Computed values

- FrSF5 in Pnma: r2SCAN ⟨V_Bader⟩(Fr) 41.0 Å3, ⟨V_Bader⟩(S) 11.1 Å3, ⟨V_Bader⟩(F) 15.8 Å3
- Mg13Li3 in Amm2: r2SCAN ⟨V_Bader⟩(Li) 4.3 Å3, ⟨V_Bader⟩(Mg) 24.5 Å3
- Zn13Rb in Fm-3c: r2SCAN ⟨V_Bader⟩(Rb) 22.6 Å3, ⟨V_Bader⟩(Zn) 15.8 Å3
- Rh4Ni2Sc2P in I4/mmm: r2SCAN ⟨V_Bader⟩(Sc) 10.2 Å3, ⟨V_Bader⟩(Ni) 13.0 Å3, ⟨V_Bader⟩(Rh) 18.1 Å3, ⟨V_Bader⟩(P) 11.1 Å3
- Sr2Fr3F7 in I4/mmm: r2SCAN ⟨V_Bader⟩(Fr) 40.9 Å3, ⟨V_Bader⟩(Sr) 16.4 Å3, ⟨V_Bader⟩(F) 17.9 Å3
- RuPtO4 in Cmmm: r2SCAN ⟨V_Bader⟩(Pt) 12.3 Å3, ⟨V_Bader⟩(Ru) 10.7 Å3, ⟨V_Bader⟩(O) 10.3 Å3
- PtZr5 in Cm: r2SCAN ⟨V_Bader⟩(Zr) 21.1 Å3, ⟨V_Bader⟩(Pt) 26.9 Å3
- Pd3NiO6 in Cmmm: r2SCAN+U ⟨V_Bader⟩(Ni) 9.6 Å3, ⟨V_Bader⟩(Pd) 12.6 Å3, ⟨V_Bader⟩(O) 10.3 Å3
- Sc3RuGa3Sn2 in P-62m: r2SCAN ⟨V_Bader⟩(Sc) 12.3 Å3, ⟨V_Bader⟩(Ru) 22.4 Å3, ⟨V_Bader⟩(Ga) 18.0 Å3, ⟨V_Bader⟩(Sn) 31.6 Å3
- CuNi2Hf2 in Immm: r2SCAN ⟨V_Bader⟩(Hf) 14.5 Å3, ⟨V_Bader⟩(Ni) 15.9 Å3, ⟨V_Bader⟩(Cu) 14.5 Å3
- Al2Zr6S in P21/c: r2SCAN ⟨V_Bader⟩(Zr) 19.8 Å3, ⟨V_Bader⟩(Al) 25.4 Å3, ⟨V_Bader⟩(S) 20.6 Å3
- Au2Cs5Po in I4/mcm: r2SCAN ⟨V_Bader⟩(Cs) 46.0 Å3, ⟨V_Bader⟩(Au) 46.7 Å3, ⟨V_Bader⟩(Po) 73.0 Å3
- C22H24N2O8 in P-1: r2SCAN+rVV10 ⟨V_Bader⟩(C) 8.7 Å3, ⟨V_Bader⟩(H) 5.4 Å3, ⟨V_Bader⟩(O) 17.5 Å3, ⟨V_Bader⟩(N) 14.7 Å3
- Co3Be2Ge in P-3m1: r2SCAN ⟨V_Bader⟩(Co) 13.7 Å3, ⟨V_Bader⟩(Be) 2.1 Å3, ⟨V_Bader⟩(Ge) 12.0 Å3
- RuCo3Hf2 in R-3m: r2SCAN ⟨V_Bader⟩(Hf) 13.7 Å3, ⟨V_Bader⟩(Ru) 18.6 Å3, ⟨V_Bader⟩(Co) 13.4 Å3
- Sr2Pd2Cu in Immm: r2SCAN ⟨V_Bader⟩(Sr) 19.9 Å3, ⟨V_Bader⟩(Pd) 27.1 Å3, ⟨V_Bader⟩(Cu) 21.7 Å3